| Compound | Symmetry | Case | Theory | Remark | Result |
|---|---|---|---|---|---|
| tetragonal GeSiO4 | I41md | (110)-oriented surface, film 4.3 angstroms in thickness | DFT-PBEsol | - | calculated band gap 3.22 eV |
| trigonal In4Ga12Te4SbSe11 | P3m1 | - | r2SCAN+D4 | doubtful: the moment doesn't fit the electron count, so bands are partly filled on this k-mesh | maximum atom-resolved spin moment 0.048 Bohr magnetons |
| IrCuAl2 | P63mc | (10-10) surface, 7.2 Å film | DFT-PBEsol | - | mean nearest-neighbor separation 2.467 Å; film thickness measured between the outermost atomic centers 7.013 Å; shortest interatomic distance 2.423 Å |
| monoclinic Hg9Zn9P2S16 | Cm | short dopant–dopant distance | DFT-r2SCAN | - | d_min(P–P) 3.569 Å |
| YSi2NbO8 | I-4 | N substituting for O (site 1 of 2), 1 in 16 | SevenNet-0 (machine-learned potential) | - | substitutional energy 4.43 eV |
| hexagonal AlIn2GaO6 | P-6m2 | neutral In vacancy (V_{In}), pure-element reservoirs, 40-atom supercell | SevenNet-0 (machine-learned potential) | - | ΔEf 7.63 eV |
| monoclinic HgZn3Te3Se | Cm | - | DFT-PBEsol | - | CBM effective mass 0.05 m_0 |
| Na4ZnCdS4 | I222 | - | MACE-MPA-0 (machine-learned potential) | - | K0 27 GPa |
| rhombohedral NaZn4As3 | R-3m | Li dopant on a Zn site (Li_{Zn}) (4-fold site), Li doping level: 6.25% | DFT-r2SCAN | doubtful | density of states N(E) averaged over approximately EF ± 0.4 eV 0.115 states/eV per atom |
| monoclinic Ge8S4TeSe3 | Cm | - | revPBE | - | harmonic mean of the directional hole effective masses 0.305 m_0 |
| monoclinic AlBNAs | Cm | (010)-oriented surface, film 3.9 angstroms in thickness | DFT (LDA) | - | density of states N(E) averaged over approximately EF ± 0.2 eV 0.441 states/eV per atom |
| monoclinic MoSeTe | Cm | - | rev-vdW-DF2 | - | volume 23.0 A^3/atom |